compound	space group	case	functional	remark	result
Y2Cu2Ge	Cmmm	-	WC	-	density of states within about 0.2 eV of the Fermi level 0.677 states/eV per atom
Fr9SbAs2	Immm	-	HSE06 hybrid DFT	-	calculated smallest direct gap 0.622 eV
Rb2InGaAs2O	Cm	-	r2SCAN meta-GGA	doubtful	mean electron effective mass 0.17 m_e
trigonal ordered Ga0.75Al0.25P0.25As0.75	P3m1, trigonal	(10-10)-plane biaxial strain: -1%	HSE06 hybrid DFT	-	calculated band gap 1.63 eV
orthorhombic BaSrPdAg3Ga4	I212121, orthorhombic	-	r²SCAN+D3(BJ)-ATM	-	calculated band gap 0.00 eV
orthorhombic MnFe3Co2Pd4	Pmm2, orthorhombic	-	DFT (PBEsol)	doubtful	density of states within about 0.2 eV of the Fermi level 1.077 states/eV per atom; spin polarisation near the Fermi level -49.67 %; largest spin moment on one atom 2.955 μB
Ni2FeCo	I-4m2	-	PBEsol+DMFT	-	largest lasting moment of a d shell in the paramagnet 2.133 μB; largest instantaneous moment of a d shell 2.524 μB
orthorhombic Sr3Cu2Sn2	Immm, orthorhombic	-	AM05	-	density of states within about 0.2 eV of the Fermi level 0.647 states/eV per atom